Calculated properties

[r2SCAN+rVV10] orthorhombic LaAsTe(001)/orthorhombic Sb2Se3(101) stack: work of separation = 0.51 J/m², shortest distance across = 2.85 Å, interface dipole = -0.76 eV
[DFT (r2SCAN)] S in place of Ge at the interface of NiGe(001) on Ge(001), 1.03×10¹⁴ per cm² (remark: the Fermi level reaches a band edge; an idealized interface; this method failed its lab check): shift of the electron barrier (doped less clean) = 0.01 eV
[r2SCAN with HSE06 band edges] TaTi gate on amorphous HfSiO4 (remark: a learned potential made the glass; doubtful): hole barrier = 4.798 eV
[r2SCAN+rVV10] perovskite CaSnO3(001)/rhombohedral BaTiO3(11-20) stack: work of separation = 2.78 J/m², shortest distance across = 2.04 Å, interface dipole = 0.43 eV
[r2SCAN with hybrid band edges] amorphous Ge0.9Y0.1O1.95/GaN interface (remark: a learned potential made the glass): hole barrier = 2.16 eV
[r2SCAN with HSE06 band edges] Hf in contact with BAs(110) (remark: this method failed a lab check: a barrier's change between two contacts on one III–V crystal; this method failed a lab check: a barrier's change between two nitrides or other such compounds on Si or Ge): electron barrier = 1.08 eV, hole barrier = 0.68 eV
[r2SCAN with HSE06 band edges] GaW gate on amorphous ZrO2 (remark: a learned potential made the glass; doubtful): hole barrier = 3.886 eV
[r2SCAN+rVV10] cubic LuMg(110)/cubic Rb2O(111) stack (remark: this method failed a lab check: work of separation): work of separation = 0.33 J/m²